First-principles data

| compound | symmetry | case | theory | remark | result |
|---|---|---|---|---|---|
| Si3N4 | P63/m | cleavage fracture along a (10-10) sheet of H_i defects, β-Si3N4-type structure, 9.06 H per nm² or 2 per primitive cell of the plane, neutral cell, cut between atomic planes 1.24 Å apart, with Si outermost on both sides | r2SCAN meta-GGA | not checked against measurements; the guest affects this cut only indirectly | W_sep(with H) − W_sep(pure) per H atom for rigid cleavage 0.01 eV; maximum traction under rigid separation 56.5 GPa; peak traction change Δσ_max/σ_max,0 relative to the pure crystal 0.0 % |
| a 5-atom Nb cluster on Pt(111) | - | lowest form found, unreacted with the surface | GGA-PBEsol | the same calculation in r2SCAN+rVV10 missed its lab check; the program warned about an electronic state | binding energy per atom relative to free atoms (positive = bound) 7.33 eV |
| monoclinic HfO2 | P21/c | substitutional tungsten impurity at the hafnium site adjacent to a vacancy on the hafnium sublattice, net spin 0 μB at charge 0 and 1 μB at charge -1 | DD-r2SCAN | one charge is never the lowest (negative U) | mass-weighted displacement ΔQ between charge states 0 and -1 5.95 amu^½ Å; maximum ionic displacement between the 0 and -1 charge states 1.10 angstrom |
| N on O's site near the interface of amorphous HfO2 on amorphous InGa3Zn2O8 | - | 0.6 Å into the amorphous InGa3Zn2O8 from interface 1 | HISS | one site in one model; the glass itself may hold the carrier; includes a wider rearrangement of the stack; the same calculation in HSE06 missed its lab check | thermodynamic charge-state transition energy (+3/+2) measured from the valence band top of amorphous InGa3Zn2O8 2.92 eV; thermodynamic charge-state transition energy (+2/+1) measured from the valence band top of amorphous InGa3Zn2O8 3.36 eV; thermodynamic charge-state transition energy (+1/-1) measured from the valence band top of amorphous InGa3Zn2O8 3.29 eV |
| chd adsorbed on Ru(0001) precovered with 5.9 CH3 per nm² | - | 1.02 nm² cell, chd: 1,3-cyclohexadiene | RPBE//rev-vdW-DF2 | the same calculation in rev-vdW-DF2 missed its lab check on clean surfaces | adsorption energy E_ads (negative = bound) 0.85 eV; ΔE_ads relative to the clean surface (positive = weaker adsorption) 1.57 eV |
| rhombohedral Bi2Se3 | R-3m | Er on Bi's site | r2SCAN+rVV10 | - | net atomic charge of Er from Bader analysis, defect charge state 0 1.87 e |
| uncovered (111) face of iridium | - | surface Ir atom (bonded to 9 Ir, and to P of the adsorbate; 0.2 Å above the adsorbate-free surface's top heavy atom) beside intact adsorbed PCl3, coverage 0.98 per nm² | PBEsol ΔSCF on r2SCAN+rVV10 geometries | its lab check passed, but had no case like this; at best metastable, as a reacted form is lower | BE(Ir 4f7/2) relative to the Fermi edge with single-line experimental calibration 60.80 eV; Ir 4f7/2 binding energy shift relative to the substrate peak -0.01 eV |
| α-GaN | - | substitutional calcium impurity at the gallium site adjacent to a substitutional iron impurity at the gallium site, charge -1, spin 5/2, about Cs symmetry, nucleus: Fe with 4 N at 1.89 to 2.00 Å, part of the defect and with the most spin | DD-PBE0 on HSE06 geometries | - | Voronoi spin population of the atom 4.025 electrons |
| Ni3Al | Pm-3m | bound I–vacancy pair, with the vacancy on the Ni site, | r2SCAN meta-GGA | not checked against measurements; run without spin, though r2SCAN would give the crystal moments; the lowest interstitial has a host atom off its site, which may take a high barrier to reach; in the undisturbed crystal it would dissolve less, bind to vacancies much more strongly and perhaps move faster; the small cell strains the interstitial, raising its energy | log10 of the vacancy concentration per host atom required to trap 50% of the I at 100 °C -68.8; log10 of the vacancy concentration per host atom required to trap 50% of the I at 400 °C -37.8; log10 of the vacancy concentration per host atom required to trap 50% of the I at 800 °C -23.4 |
| lone Re adatom on a suspended h-BN sheet, one layer thick, with one SW defect | - | where it lands from below | r2SCAN+rVV10 | this method missed its lab check | z (mid-plane of the sheet = 0) -1.44 angstrom |
| Si-doped BAs (F-43m, 3.12% of As sites substituted, 1.1×10²¹ cm⁻³) | - | periodic array of neutral dopants, at the undoped r2SCAN lattice, no spin-orbit coupling | r2SCAN meta-GGA | not checked against measurements | ΔEV on doping (host-core aligned) 0.116 eV; VBM spectral weight 98 %; Si character of the VBM 2.5 %; shift of the conduction band minimum on doping, referenced to the host atomic cores 0.067 eV; Bloch character retained by the conduction band edge 99 %; proportion of the CBM wavefunction residing on Si 1.0 % |
| F_O in amorphous In-Ga oxide (In:Ga = 1:5) | - | at an O site originally bonded to Ga at 1.83 Å, Ga at 1.95 Å, Ga at 1.95 Å | HSE06 hybrid DFT | a learned potential made the glass; not checked against measurements; one site in one model | Fermi level, counted upwards from the conduction band minimum, at which the ion takes two electrons and parts into a neutral O vacancy and a distant ion (charge +1) 0.78 eV |
| reaction CoCp(CO)2* → CoCp(CO)* + CO* on Si-terminated CoSi2(111) precovered with 2.0 (Cp) per nm² | - | 1.49 nm² cell | RPBE//rev-vdW-DF2 | the layer rearranges into a higher form than its reference, and a lower one may exist; the search may have missed a lower arrangement of the layer; the reactant is unbound in this method, so this means little | energy barrier for the surface reaction from the adsorbed initial state 0.53 eV |
| hexagonal La2O3 | P-3m1 | substitutional hafnium impurity at the lanthanum site, charge +1, on the O site with 4 La at 2.37 to 2.45 Å | r2SCAN meta-GGA | - | La Bader charge (one atom, 5.4 Å from the defect center) 2.10 e |
| polar orthorhombic (Pca21) ZrO2 with V on 6.25% of the cation sites and N on 3.12% of the anion sites | - | stress-free, one quasi-random Zr30V2O62N2 cell | r2SCAN meta-GGA | not checked against measurements | Hill bulk modulus, BH 183 GPa; Hill average of the shear modulus, μH 94 GPa |
| diffusion of H toward the bulk at the Al/Ru-terminated RuAl(110) surface | - | 1.3 H atoms/nm², from its most stable site up to 2.15 Å deep to that 2.15 to 4.3 Å deep | BEEF-vdW on rescaled rev-vdW-DF2 geometries | not checked against measurements | overall barrier height excluding zero-point energy 0.24 eV |
| α-cristobalite SiO2(101) with 4.9 Q³ silanols/nm² | - | O atom (in ClH2NOV; bonded to V; accepting 2 H bonds from O) of the adsorbed product of the step O-VOCl2* + NH3 → O-VOCl(NH2)* + HCl (earlier: VOCl3 binds at O-H and loses Cl as HCl), coverage 0.61 per nm² | r2SCAN ΔSCF on r2SCAN+rVV10 geometries | its lab check passed, but had no case like this; the product may have lower forms | O 1s BE (vs. E_vac of the adsorbate-free surface, one-point calibration to experiment) 537.33 eV; O 1s binding energy shift relative to the substrate peak -0.64 eV; initial-state term of ΔEB(O 1s) relative to the substrate line 0.71 eV; final-state contribution to the O 1s core-level shift relative to the substrate peak -1.35 eV |
| amorphous Ga-Zn-O with Ga:Zn = 1:5 | - | Ga atom (with a share of the trapped electrons; neighbours O at 1.87, 1.89 and 1.89 Å; nearest metal Zn at 2.41 Å; 1.49 Å from the defect) at an O vacancy with one H 2.3 Å away (charge -1; as H on metal; the missing O was bonded to 1 Ga and 3 Zn; the metals nearest to the vacant site are Zn at 1.3 Å, Ga at 1.5 Å, Zn at 2.0 Å, Zn at 2.4 Å and Zn at 3.5 Å) | LAK ΔSCF on r2SCAN geometries | not checked against measurements; a learned potential made the glass; metals trap two of the electrons, and in HSE06 such forms are almost never as stable as charge +1; without the cell's charged background, about 0.2 eV higher per unit of positive charge | Ga 2p XPS binding energy shift vs. the mean over Ga atoms in the defect-free film -0.77 eV |
| ZrSiO4 | I41/amd | interstitial H next to interstitial H, charge -1, spin 1/2, about C1 symmetry, nucleus: Zr with 8 O at 2.19 to 2.33 Å and 1 H at 2.31 Å, with the most spin | HSE06 hybrid DFT | hardly checked against measurements for such a metal; this charge is never the stable one; much of the isotropic part may be the PAW potential's error; the isotropic part is numerically unsure by about 3 MHz; the orbital term is left out, and may be large; the isotropic part lacks core polarization | zirconium-91 principal hyperfine coupling (smallest in magnitude) 88.3 MHz; ⁹¹Zr hyperfine interaction tensor eigenvalue of second-largest magnitude 102 MHz; ⁹¹Zr principal hyperfine coupling constant of largest magnitude 161 MHz |
| cubic Y2O3 | Ia-3 | Cu on Y's site, on the Y site with 6 O neighbours at a mean 2.28 Å, net spin 1 μB at charge +1 and 2 μB at charge 0, in a metastable form at charge +1 | HISS | may be a broken-symmetry spin state; such values missed their lab check | reorganisation energy λ for q = +1, starting at the q = 0 equilibrium geometry 1.11 eV; electron–phonon coupling strength (Huang–Rhys factor) in charge state +1, from the geometry of charge state 0 38; effective phonon frequency ħΩ for charge state +1 in the +1/0 configuration coordinate diagram 24 meV; reorganisation energy λ for q = 0, starting at the q = +1 equilibrium geometry 1.28 eV; electron–phonon coupling strength (Huang–Rhys factor) in charge state 0, from the geometry of charge state +1 38; effective phonon frequency ħΩ for charge state 0 in the +1/0 configuration coordinate diagram 29 meV |
| amorphous Al2O3 on amorphous SiO2 | - | Al atom (bonded to 4 O at 1.75 to 1.91 Å; 3.1 Å from the defect's centre; 1.8 Å into the amorphous Al2O3 from the interface) at an O vacancy with added 2 H (charge +4; 2.0 Å into the amorphous Al2O3 from the interface) in a stack | r2SCAN ΔSCF on HSE06 geometries | atoms' shifts narrowly missed their lab check; one small model of the interface; includes a wider rearrangement of the stack; an unsure alignment; atoms move off their sites; the passivant doesn't stay bonded at the defect; the frozen core made Al's shifts 12% off in test molecules | Al 2p core-level shift relative to the same atom in the defect-free structure 3.59 eV |
| SrTiO3 (amorphous) | - | reaction Ti-O + NH3 → Ti-NH2 + H-O of one molecule with one Ti-O bond, at one 1.78 Å bond picked as typical, with the attacked Ti bonded to 4 O, and the leaving O to 1 Ti and 3 Sr at angles of 99°, 108° and 133° to the bond | PBE0-D3(BJ) on r2SCAN+rVV10 geometries | not checked against measurements; a learned potential made the glass; other bonds change too; the search is unsure in glasses with a metal | E(pre-reaction complex) − E(empty glass) − E(free molecule) 0.14 eV |
| WSe2, 6 layers, stacking sequence AbA/BcB/CaC/AbA/CaC/BcB | - | sites lettered from the bottom, anions in capitals | optB86b-vdW | not checked against measurements; sensitive to the choice of valence shells | Eb per interface 24.85 meV/Å² |
| isolated slab of 6 cation layers cleaved from bulk brookite TiO2 parallel to (010) | - | indexed on a 9.2 × 5.4 × 5.1 Å cell, with 2 HF taken up on each face per 47 Å² cell | r2SCAN on r2SCAN+rVV10 geometries | not checked against measurements; these methods wrongly put other TiO2 phases below rutile | E − E(bulk P42/mnm rutile + free HF) at 0 K -27.3 meV per cation; excess energy of the underlying bulk polymorph over bulk rutile (P42/mnm) -28.7 meV per cation |
| pre-abstraction complex for IrCl3 + SiCl3 → IrCl2 + SiCl4 (gas phase) | - | quartet | PBE0-D3(BJ)//ωB97X-D3(BJ) | not checked against measurements; strong spin-orbit coupling is left out | ΔH_298 with respect to the isolated reactants -201.1 kJ/mol |
| amorphous In-Ga-Zn-O (In:Ga:Zn = 1:4:1) | - | O atom (bonded to 1 In and 2 Ga; 2.91 Å from the defect) at an O vacancy (charge +2; the missing O was bonded to 1 Ga and 2 Zn; nearest metals Ga at 2.2 Å, Zn at 2.4 Å, Zn at 2.6 Å, Ga at 3.2 Å and Ga at 3.5 Å) | HSE06 on r2SCAN geometries | such values missed their lab check; a learned potential made the glass; includes a lasting rearrangement of the glass | ¹⁷O NMR quadrupolar coupling parameter C_Q 5.27 MHz |
| gaseous SiI(OCH3)3 | - | - | ωB97X-D3(BJ) | - | μ_tot 0.32 D |
| OH adsorbed on the Mo(321) surface at an ethylbenzene precoverage of 1.2 nm⁻² | - | 1.67 nm² cell, PhEt: ethylbenzene | r2SCAN+rVV10//rev-vdW-DF2 | the same calculation in rev-vdW-DF2 missed its lab check on clean surfaces | ΔEf [H2O(g)/H2(g) reference] -1.95 eV |
| amorphous In-Zn-O with In:Zn = 2:1 | - | In atom (bonded to 5 O; 3.65 Å from the defect) at an O vacancy with one H 3.8 Å away (charge -1; as H on metal; the missing O was bonded to 3 In and 1 Zn; the metals nearest to the vacant site are Zn at 1.8 Å, In at 1.8 Å, In at 2.2 Å, Zn at 2.9 Å and In at 3.2 Å) | LAK on r2SCAN geometries | such values missed their lab check, which had only other elements; a learned potential made the glass; it may ionize in a larger cell; metals trap two of the electrons, and in HSE06 such forms are almost never as stable as charge +1 | ¹¹⁵In quadrupolar coupling constant C_Q 201 MHz |
| Si3N4/Si(111) | - | N atom (bonded to 1 H at 1.01 Å and 2 Si at 1.68 to 1.72 Å; 3.2 Å from the defect's centre; 5.0 Å into the amorphous Si3N4 from the other interface) at an N vacancy (charge +1; 4.2 Å into the amorphous Si3N4 from the interface) in a stack | HSE06 ΔSCF | atoms' shifts narrowly missed their lab check; one small model of the interface; atoms move off their sites | N 1s chemical shift from the average binding energy in the bulk-like region of the amorphous Si3N4 in the absence of the defect 0.51 eV |
| (111)-oriented germanium passivated with one hydrogen atom on each topmost atom | - | ordered monolayer of the alkyne C10H18 (Ge-H* + R-C≡CH → Ge-CH=CHR*, R = octyl), 4.81 molecules per nm², 2 per cell | r2SCAN+rVV10 on rev-vdW-DF2 geometries | not checked against measurements | SAM formation energy per molecule vs the unfunctionalized surface and gas-phase precursor (negative if exothermic) -2.68 eV |
| reaction TaH(Cp)* → TaH* + (Cp)* on N-terminated ε-TaN(10-11) | - | - | harmonic transition-state theory on optB88-vdW//rev-vdW-DF2 | the same calculation in rev-vdW-DF2 missed its lab check on barriers; a much lower path may exist; only an estimate, as no saddle converged | log10(kf/s⁻¹) at 200 °C -9.1; log10(kf/s⁻¹) at 300 °C -5.2; log10(kf/s⁻¹) at 400 °C -2.5; 300 °C reverse rate constant per site at unit coverages, log10(k/s⁻¹) 4.9 |